Calculated properties

Within DFT-r2SCAN, Ti6Ge2Sb [P-62m] is found to have a L* (CIELAB colour) of 73, a colour parameter a* of 13, a CIELAB b* of -5 and a C* (CIELAB color) of 14. Within DFT-r2SCAN, PdPtCu4 [#216] is found to have a L* (CIELAB colour) of 84, a colour parameter a* of 2, a CIELAB b* of 0.00 and a C* (CIELAB color) of 2. Within DFT-r2SCAN, MoNiB [#11] is found to have a L* (CIELAB colour) of 81, a colour parameter a* of 0.00, a CIELAB b* of 2 and a C* (CIELAB color) of 2. Sc3PtAu2 [P4/mmm] was studied in DFT-r2SCAN, where its L* (CIELAB colour) equals 67, its colour parameter a* equals 13, its CIELAB b* equals 23 and its C* (CIELAB color) equals 26. Within DFT-r2SCAN, NbPSe [#71] is found to have a L* (CIELAB colour) of 74, a colour parameter a* of -1, a CIELAB b* of -4 and a C* (CIELAB color) of 4. BaCa2Zn [#123] was studied in DFT-r2SCAN, where its L* (CIELAB colour) equals 82, its colour parameter a* equals -4, its CIELAB b* equals 2 and its C* (CIELAB color) equals 4. Within DFT-r2SCAN, MgRhAu2 [#139] is found to have a L* (CIELAB colour) of 79, a colour parameter a* of 3, a CIELAB b* of 3 and a C* (CIELAB color) of 4. Within DFT-r2SCAN, Mg8Rh2Ag [#65] is found to have a L* (CIELAB colour) of 80, a colour parameter a* of 2, a CIELAB b* of -1 and a C* (CIELAB color) of 2. Sc3Pd2PtIn3 [#189] was studied in DFT-r2SCAN, where its L* (CIELAB colour) equals 79, its colour parameter a* equals 4, its CIELAB b* equals 10 and its C* (CIELAB color) equals 10. ScTaRu [#63] was studied in DFT-r2SCAN, where its L* (CIELAB colour) equals 81, its colour parameter a* equals -1, its CIELAB b* equals 5 and its C* (CIELAB color) equals 5. Within DFT-r2SCAN, Ca4PtAu [#123] is found to have a L* (CIELAB colour) of 90, a colour parameter a* of -10, a CIELAB b* of 7 and a C* (CIELAB color) of 12. Within DFT-r2SCAN, cubic Laves phase GdPt2 is found to have a L* (CIELAB colour) of 81, a colour parameter a* of 3, a CIELAB b* of -2 and a C* (CIELAB color) of 4. BaMg2Ir2 [#139] was studied in DFT-r2SCAN, where its L* (CIELAB colour) equals 79, its colour parameter a* equals -2, its CIELAB b* equals 2 and its C* (CIELAB color) equals 3. La2MgPt3P4 [#115] was studied in DFT-r2SCAN, where its L* (CIELAB colour) equals 71, its colour parameter a* equals 0.00, its CIELAB b* equals -1 and its C* (CIELAB color) equals 1. Within DFT-r2SCAN, Zr3Ir2CuZn2Al [#38] is found to have a L* (CIELAB colour) of 80, a colour parameter a* of -3, a CIELAB b* of 2 and a C* (CIELAB color) of 4. Ca2Cu4SnSb3 [P-4m2] was studied in DFT-r2SCAN, where its L* (CIELAB colour) equals 70, its colour parameter a* equals 0.00, its CIELAB b* equals -8 and its C* (CIELAB color) equals 8.